DFT (r2SCAN) gives Mn₂Fe₃Ge (I4₁/amd, No. 141) an unscreened Drude ħω_p of 2.30 eV, a ħω of the lowest plasmon of 17.71 eV, a plasmonic FOM (−Re ε/Im ε) at 633 nm of 0.10, an αs (opaque sample) of 39 %, a daylight transmittance of a 10 nm film of 17 % and a width of the hyperbolic region of 0.00 eV.

DFT (r2SCAN) gives Sr₂CaMg₉ (R3̄m, No. 166) an unscreened Drude ħω_p of 4.50 eV, a minimum Drude plasma frequency over polarization directions of 4.33 eV, a ħω of the lowest plasmon of 9.79 eV, a plasmonic FOM (−Re ε/Im ε) at 633 nm of 1.2, an αs (opaque sample) of 23 % and a daylight transmittance of a 10 nm film of 35 %.

DFT (r2SCAN) gives NaHg₆F₁₂ (R3̄, No. 148) an unscreened Drude ħω_p of 2.33 eV, a ħω of the lowest plasmon of 1.45 eV, a width Δ(ħω) of the transparency band above the plasmon of 3.02 eV, an αs (opaque sample) of 74 %, a daylight transmittance of a 10 nm film of 98 % and a width of the hyperbolic region of 0.00 eV.

r²SCAN+rVV10 gives La6As5F (C2/m) an unscreened Drude ħω_p of 3.22 eV, a ħω of the lowest plasmon of 1.16 eV, a width Δ(ħω) of the transparency band above the plasmon of 0.00 eV, an αs (opaque sample) of 66 %, a daylight transmittance of a 10 nm film of 50 % and a width of the hyperbolic region of 0.00 eV.

DFT (r2SCAN) gives Ca₂MgAu₇ (P4̄m2, No. 115) an unscreened Drude ħω_p of 4.85 eV, a minimum Drude plasma frequency over polarization directions of 4.66 eV, a ħω of the lowest plasmon of 8.49 eV, a plasmonic FOM (−Re ε/Im ε) at 633 nm of 0.64, an αs (opaque sample) of 35 % and a daylight transmittance of a 10 nm film of 42 %.

DFT (r2SCAN) gives PtAuZn₂ (Cmmm, No. 65) an unscreened Drude ħω_p of 7.20 eV, a minimum Drude plasma frequency over polarization directions of 5.97 eV, a ħω of the lowest plasmon of 15.18 eV, a plasmonic FOM (−Re ε/Im ε) at 633 nm of 0.89, an αs (opaque sample) of 30 % and a daylight transmittance of a 10 nm film of 37 %.

DFT (r2SCAN) gives La₂PdZn₇ (P4̄m2, No. 115) an unscreened Drude ħω_p of 4.33 eV, a minimum Drude plasma frequency over polarization directions of 3.60 eV, a ħω of the lowest plasmon of 12.28 eV, a plasmonic FOM (−Re ε/Im ε) at 633 nm of 0.63, an αs (opaque sample) of 32 % and a daylight transmittance of a 10 nm film of 30 %.

DFT (r2SCAN) gives NbMn₄Ir (F4̄3m, No. 216) an unscreened Drude ħω_p of 2.07 eV, a ħω of the lowest plasmon of 10.94 eV, an αs (opaque sample) of 39 %, a daylight transmittance of a 10 nm film of 15 % and a mean imaginary part of the interband dielectric function from 800 to 2500 nm of 47.

DFT (r2SCAN) predicts that Tb₂Au₂Sn (P4/mbm, No. 127) has an unscreened Drude ħω_p of 4.34 eV, a minimum Drude plasma frequency over polarization directions of 3.16 eV, a ħω of the lowest plasmon of 13.66 eV, a plasmonic FOM (−Re ε/Im ε) at 633 nm of 0.01, an αs (opaque sample) of 38 % and a daylight transmittance of a 10 nm film of 22 %.

DFT (r2SCAN) gives MgNiSn2 (Cmmm) an unscreened Drude ħω_p of 4.97 eV, a minimum Drude plasma frequency over polarization directions of 3.76 eV, a ħω of the lowest plasmon of 13.81 eV, an αs (opaque sample) of 40 %, a daylight transmittance of a 10 nm film of 19 % and a width of the hyperbolic region of 0.01 eV.

DFT (r2SCAN) predicts that Sr3Al2HfO9 (P-3m1) has an unscreened Drude ħω_p of 1.88 eV, a minimum Drude plasma frequency over polarization directions of 1.62 eV, a ħω of the lowest plasmon of 1.43 eV, a width Δ(ħω) of the transparency band above the plasmon of 5.03 eV, an αs (opaque sample) of 71 % and a daylight transmittance of a 10 nm film of 95 %.

DFT (r2SCAN) gives tetragonal tungsten silicide (I4/mmm, No. 139) an unscreened Drude ħω_p of 2.72 eV, a minimum Drude plasma frequency over polarization directions of 2.62 eV, a ħω of the lowest plasmon of 0.57 eV, an interband absorption edge of 1.04 eV, a width Δ(ħω) of the transparency band above the plasmon of 0.47 eV and an αs (opaque sample) of 57 %. In experiments on it, the plasma energy is 1.7 eV (in the basal plane, optical).